DFT results

Crystal & System & Method & Remark & Long-range Em from the lowest-energy site in the +1 charge state [eV] \\
\hline
hydrogen interstitial (H_i) in amorphous In-Si oxide with In:Si = 14:1 & simulation cell of 152 atoms, sample ID 6 & r²SCAN & a learned potential made the glass; the activation energy is too high, to judge by measurements on In-Ga-Zn oxides & 1.33 \\